{"formula": "non-crystalline Si3N4 with 4.3 surface NH2 and 4.3 surface NH per square nanometer", "case": "reaction [C2H2N3]* + Hf(NMe2)4 → NMe2* + [C2H2N3]Hf(NMe2)3 (Hf(NMe2)4 = tetrakis(dimethylamido)hafnium) at a full inhibitor layer of 1,2,4-triazole (bound by triazole + NH2* → C2H2N3* + NH3; 3.4 per nm²), less one molecule per cell,, 1.16 nm² supercell, gas pressure 10 Pa", "xc": "transition-state theory on ωB97M-V//r²SCAN+rVV10", "remark": "not checked against measurements; its edge-sharing tetrahedra may be unusually reactive; one patch of a glass that a learned potential made; the slab has a lower form; with estimated vibrations", "log10 of the site-normalized net reaction rate in s⁻¹ at 150 °C, with competing channels neglected": -11.0, "log10 of the site-normalized net reaction rate in s⁻¹ at 250 °C, with competing channels neglected": -9.8, "log10 of the site-normalized net reaction rate in s⁻¹ at 350 °C, with competing channels neglected": -9.1}
{"formula": "amorphous SiO2 with 4.1 OH/nm²", "case": "reaction O-H* + GaCl3 → O-GaCl2* + HCl, 1.45 nm² supercell, gas pressure 10 Pa", "xc": "transition-state theory on optB88-vdW//r²SCAN+rVV10", "remark": "r2SCAN+rVV10 missed its lab check on sticking probabilities; one patch of a glass that a learned potential made; the adsorbed and transition states count from slightly different forms of the surface; the reference surface relaxed to a lower form; the slab has a lower form", "log10 of the site-normalized net reaction rate in s⁻¹ at 150 °C, with competing channels neglected": 3.2, "log10 of the site-normalized net reaction rate in s⁻¹ at 250 °C, with competing channels neglected": 3.6, "log10 of the site-normalized net reaction rate in s⁻¹ at 350 °C, with competing channels neglected": 3.0, "log10 of the site-normalized net reaction rate in s⁻¹ at 450 °C, with competing channels neglected": 2.5}
{"formula": "pristine Ru(0001)", "case": "reaction AlMe3 → AlMe2* + Me* (AlMe3 = trimethylaluminium) at a full inhibitor layer of aniline (bound by aniline → C6H6N* + ½ H2; 1.9 per nm²), less one molecule per cell,, 1.57 nm² supercell, gas pressure 10 Pa", "xc": "transition-state theory on optB88-vdW//r²SCAN+rVV10", "remark": "not checked against measurements; other bonds change too; with estimated vibrations", "log10 of the site-normalized net reaction rate in s⁻¹ at 150 °C, with competing channels neglected": 4.5, "log10 of the site-normalized net reaction rate in s⁻¹ at 250 °C, with competing channels neglected": 4.4, "log10 of the site-normalized net reaction rate in s⁻¹ at 350 °C, with competing channels neglected": 4.1}
{"formula": "amorphous Al2O3 with 7.2 OH/nm²", "case": "reaction [C4H10O3P]* + Ru(tmm)(CO)3 → [C4H10O3P]Ru(tmm)(CO)2* + CO (Ru(tmm)(CO)3 = tricarbonyl(trimethylenemethane)ruthenium) at a full inhibitor layer of butylphosphonic acid (bound by BuPO3H2 + OH* → PC4H10O3* + H2O; 5.4 per nm²), less one molecule per cell,, 1.11 nm² supercell, gas pressure 10 Pa", "xc": "transition-state theory on HSE06-D3(BJ)//r²SCAN+rVV10", "remark": "not checked against measurements; one patch of a glass that a learned potential made; the reference layer relaxed to a lower form; the slab has a lower form; with estimated vibrations", "log10 of the site-normalized net reaction rate in s⁻¹ at 150 °C, with competing channels neglected": -16.0, "log10 of the site-normalized net reaction rate in s⁻¹ at 250 °C, with competing channels neglected": -13.2, "log10 of the site-normalized net reaction rate in s⁻¹ at 350 °C, with competing channels neglected": -11.4}